formula & symmetry & system & experimental value & method & remark & result \\
\hline
Mn$_{3}$Fe$_{3}$SnGe & P$\bar{6}$m2, #187 & - & - & GGA-PBEsol & - & N(E) within ~0.2 eV of E$_{F}$ 0.810 states/eV per atom; spin polarization near the Fermi level 24.34 %; largest local spin magnetic moment μ$_{spin}$ 1.766 μB \\
BaLaTi$_{2}$O$_{6}$ & Fm$\bar{3}$m, #225 & +1.12% shear deformation between [001] and [110] & - & r2SCAN meta-GGA & - & N(E) within ~0.2 eV of E$_{F}$ 0.271 states/eV per atom; E$_{strain}$ 0.507 meV/atom; shearing stress 1.166 GPa \\
BAlAsBi & P3m1, #156 & with the lattice vectors of BAlAsSb & - & DFT-LDA & - & N(E) within ~0.2 eV of E$_{F}$ 0.352 states/eV per atom; Fermi-surface average of v$_{F}$ 5.550 10⁵ m/s \\
Mn & Fm$\bar{3}$m, #225 & - & Mn (cubic): Young's modulus 198 GPa; Mn (α, I-43m): shear modulus 79.5 GPa & GGA-PBEsol & - & N(E) within ~0.2 eV of E$_{F}$ 1.445 states/eV per atom; Fermi-surface average of v$_{F}$ 4.110 10⁵ m/s; shear modulus (VRH average) 141.5 GPa; Hill Young's modulus E$_{H}$ 368.8 GPa; single-crystal elastic constant C11 429.6 GPa; single-crystal elastic constant C12 252.4 GPa \\
ScCoTeSe & P3m1, #156 & - & - & GGA-PBE & - & N(E) within ~0.2 eV of E$_{F}$ 0.767 states/eV per atom; Fermi-surface average of v$_{F}$ 2.940 10⁵ m/s \\
orthorhombic ZrTaGe2 (zirconium tantalum germanide) & Pmmm, no. 47 & in the ZrTaSi2 lattice & - & r2SCAN meta-GGA & - & N(E) within ~0.2 eV of E$_{F}$ 0.464 states/eV per atom \\
RuSi$_{2}$ & Fm$\bar{3}$m, #225 & with the lattice vectors of CoSi$_{2}$ & - & PW91 & - & N(E) within ~0.2 eV of E$_{F}$ 0.606 states/eV per atom; Fermi-surface average of v$_{F}$ 6.491 10⁵ m/s \\
NiAl & C2/m, #12 & under biaxial strain of +2% in the (010) plane & - & r2SCAN meta-GGA & doubtful: the average over energy may be far from the value at the Fermi level itself, and can even change the other way & N(E) within ~0.2 eV of E$_{F}$ 0.497 states/eV per atom \\